Computed values

Crystal & Symmetry & Theory & Bulk modulus [GPa] \\
\hline
RbCr3O8 & C2/m & r2SCAN+U & 32 \\
Cu$_{7}$Ge & No. 225 & r²SCAN & 154 \\
Ba2CuZnO4 & P4/mmm & r²SCAN & 74 \\
Zr$_{6}$SiAs$_{2}$ & No. 189 & r²SCAN & 134 \\
Y$_{8}$P$_{4}$S$_{3}$ & No. 12 & r²SCAN & 86 \\
Ca$_{2}$NF & No. 141 & r²SCAN & 75 \\
Ag$_{2}$Au$_{4}$In$_{3}$ & No. 12 & r²SCAN & 89 \\
Ba$_{6}$PtAgIn & No. 149 & r²SCAN & 16 \\